Computed values

formula & space group & case & functional & remark & result \\
\hline
alpha-quartz germania & - & missing Ge atom paired with an interstitial H atom (V$_{\mathrm{Ge}}$–H$_{\mathrm{i}}$), charge-state-specific ground-state geometry & DD-r²SCAN & not checked against measurements & defect relaxation volume for q = 0 -12.6 Å3 \\
the gas-phase reaction Rh(hfac)(chd) → Rh(chd) + hfac & - & chd: 1,3-cyclohexadiene, hfac: hexafluoroacetylacetonato & PBE0-D3(BJ) & - & Rh-O bond length to the leaving ligand in the reactant 2.050 Å; summed Wiberg-Mayer bond order to the departing ligand 0.65; sum of Bader atomic charges over the leaving ligand in the reactant -0.72 e; D$_{e}$ to unrelaxed fragments 535 kJ mol⁻¹ \\
CH$_{2}$CH* + O* → CH$_{2}$C* + OH* on W(110) & - & - & rev-vdW-DF2 & this method missed its lab check & E$_{a}$ relative to separately adsorbed reactants 1.64 eV \\
ruthenium aluminide & Pm$\bar{3}$m & free-standing 1.05 nm thick (110) film, 5 layers of atoms, upper face decorated with ordered fluorine adatoms (7.9 nm⁻²), J ∥ [1$\bar{1}$0], T = 300 K & PBEsol on rescaled r²SCAN geometries & not checked against measurements; functionals differ widely on its moments & width-normalised Sharvin conductance G$_{Sh}$/W 10.5 G₀/nm; ballistic conductance per unit area 0.770 ×10¹⁵ S/m²; ballistic conductance per area normalized to the bulk value 0.562; bulk-normalized conductivity (CRTA, same τ as bulk) 0.342; fraction of the adsorbate-free film's ballistic conductance along the same lattice direction 0.835 \\